formula & symmetry & method & result \\
\hline
ordered Ge0.1Si0.9 & R3m & GFN1-xTB (tight binding) & volume 22 Å³/atom \\
ordered Sc0.75Al0.25N & R-3m & DFT (PBEsol) & bulk modulus 222 GPa \\